First-principles data

Co at the Σ9 symmetric tilt GB in fcc Rh with boundary plane (114) and tilt axis [1-10], substituting for Rh, 0.82 solute atoms per nm² | DFT-LDA | μ(Co solute): 1.51 μB